DFT results

Formula  Case  Functional  Remark  Result
bare Rh(111)  MoO2Cl2 adsorbed on a full inhibitor layer of (dimethylamino)trimethylsilane (bound by SiMe3(NMe2) → SiC5H14N* + ½ H2; 2.0 per nm²), 0.99 nm² cell  transition-state theory on rev-vdW-DF2//r2SCAN+rVV10  not checked against measurements; its electronic state is in doubt; r2SCAN+rVV10's magnetism here may be an artefact; with estimated vibrations  Arrhenius parameter Ea of molecular desorption at 400 °C 1.53 eV; log10 of the molecular desorption rate constant in s⁻¹ at 250 °C 2.3; log10 of the molecular desorption rate constant in s⁻¹ at 400 °C 5.6; log10 of the molecular desorption rate constant in s⁻¹ at 550 °C 7.7
bare Mo(110) surface  Mo(CO)6 adsorbed on a full inhibitor layer of N,N-dimethylaniline (bound by PhNMe2 → C8H10N* + ½ H2; 2.0 per nm²), less one molecule per cell,, 1.54 nm² surface unit cell  transition-state theory on rev-vdW-DF2//r2SCAN+rVV10  not checked against measurements; the adsorbed molecule has taken so much charge that it has all but reacted; with estimated vibrations  Arrhenius parameter Ea of molecular desorption at 250 °C 5.11 eV; log10 of the molecular desorption rate constant in s⁻¹ at 150 °C -40.3; log10 of the molecular desorption rate constant in s⁻¹ at 250 °C -28.7; log10 of the molecular desorption rate constant in s⁻¹ at 350 °C -20.8